Calculated properties

We ran r2SCAN+D3(BJ) on Hg3GeO4 [P1, #1] (under biaxial strain of -1.5% in the (100) plane) and found that its E(ε) − E(0) is 2.738 meV/atom and its direction-averaged in-plane stress σip (positive for tension) is -1.468 GPa.

We ran r2SCAN on Hg8SeTe7 [Pmm2] (+2.4% biaxial strain in the (001) plane, other dimensions held) and found that its E(ε) − E(0) is 10.02 meV/atom and its direction-averaged in-plane stress σip (positive for tension) is 1.844 GPa.

We ran MACE-MPA-0 (machine-learned potential) on Ba2Ir3O8 [C2/m] (-1.2% biaxial strain in the (001) plane) and found that its E(ε) − E(0) is 1.181 meV/atom and its direction-averaged in-plane stress σip (positive for tension) is -1.030 GPa.

We ran Tersoff (force field) on wurtzite BeO [P63mc] (-3.6% uniaxial strain along [1-100], other dimensions held) and found that its E(ε) − E(0) is 14.40 meV/atom and its uniaxial tensile stress (negative in compression) is -17.82 GPa.

When Hg2Mg3SeTe4 [R3m, #160] (under biaxial strain of -2% in the (0001) plane) is calculated with MACE-MPA-0+D3(BJ) (machine-learned potential), the E(ε) − E(0) is 6.368 meV/atom and the direction-averaged in-plane stress σip (positive for tension) is -1.590 GPa.

When Ti4N3SO [Cm] (+1.6% biaxial strain in the (001) plane, other dimensions held) is calculated with PET-OMat-S (machine-learned potential), the E(ε) − E(0) is 6.948 meV/atom and the direction-averaged in-plane stress σip (positive for tension) is 5.508 GPa.

When ordered ScTe0.5S0.5 [R3m, #160] (+2% (10-10) biaxial strain, out-of-plane dimension fixed) is calculated with PET-OMat-S (machine-learned potential), the E(ε) − E(0) is 10.45 meV/atom and the direction-averaged in-plane stress σip (positive for tension) is 3.663 GPa.

When GaFe4Ti3 [P4/mmm, #123] (+4.5% (001) biaxial strain, out-of-plane dimension fixed) is calculated with r2SCAN, the E(ε) − E(0) is 67.95 meV/atom and the direction-averaged in-plane stress σip (positive for tension) is 18.22 GPa.

When Hg3Cd2S2Se3 [Cm, #8] (under biaxial strain of -2.4% in the (100) plane) is calculated with N12, the E(ε) − E(0) is 7.785 meV/atom and the direction-averaged in-plane stress σip (positive for tension) is -1.769 GPa.

When Au2V [Cmcm, #63] (uniaxial [100] strain of -1.5%) is calculated with PET-OMat-S (machine-learned potential) (remark: doubtful), the E(ε) − E(0) is 1.826 meV/atom and the uniaxial tensile stress (negative in compression) is -2.445 GPa.

When Sn3SeTe2 [I4/mmm, #139] (+1.5% strain along [001], no Poisson relaxation) is calculated with r2SCAN, the E(ε) − E(0) is 2.477 meV/atom and the uniaxial tensile stress (negative in compression) is 1.705 GPa.

We ran MACE-MPA-0 (machine-learned potential) on U2RbKO6 [Fm-3m, #225] (uniaxial [111] strain of +2%) and found that its E(ε) − E(0) is 2.647 meV/atom and its uniaxial tensile stress (negative in compression) is 2.598 GPa.

When CuCo4Ta [F-43m, #216] (under biaxial strain of +1.5% in the (001) plane) is calculated with PET-OMat-S (machine-learned potential), the E(ε) − E(0) is 4.333 meV/atom and the direction-averaged in-plane stress σip (positive for tension) is 3.784 GPa.

When AlCr [Fd-3m, #227] (under biaxial strain of +3% in the (110) plane) is calculated with PET-OMat-S (machine-learned potential), the E(ε) − E(0) is 17.88 meV/atom and the direction-averaged in-plane stress σip (positive for tension) is 7.067 GPa.

When Sn3AuBa [I4mm, #107] (under biaxial strain of -3% in the (001) plane) is calculated with MACE-MPA-0 (machine-learned potential), the E(ε) − E(0) is 7.469 meV/atom and the direction-averaged in-plane stress σip (positive for tension) is -1.376 GPa.

When Bi2Fr9Sb [Immm, #71] (under biaxial strain of -0.75% in the (010) plane) is calculated with PET-MAD-S 1.6 (machine-learned potential) (remark: doubtful: it relaxed to a cell whose proportions differ from the given one's by over 8%), the E(ε) − E(0) is 0.605 meV/atom and the direction-averaged in-plane stress σip (positive for tension) is -0.191 GPa.